Computed values

Q: What does r2SCAN give for B1 PbSe?
A: The Poisson's ratio (Hill) is 0.261, the longitudinal wave speed c_L in a polycrystal is 3.409 km/s, the v_t (polycrystal) is 1.938 km/s and the θ_D from the mean sound velocity is 208.2 K.
In experiments on PbSe (Fm-3m), the Poisson's ratio is 0.28, the longitudinal speed of sound is 3200 m/s, or 3.2 km/s (300 K, ultrasonic pulse-echo), the transverse speed of sound is 1760 m/s, or 1.76 km/s (NaCl type) and the Debye temperature is 138 K (200 K, calorimetric).

Q: What does PBEsol give for the strontium selenide SrSe (space group Fm3̄m, cubic) (at the lattice parameters of SrTe)?
A: The Poisson's ratio (Hill) is 0.127, the longitudinal wave speed c_L in a polycrystal is 3.275 km/s, the v_t (polycrystal) is 2.141 km/s and the θ_D from the mean sound velocity is 211.2 K.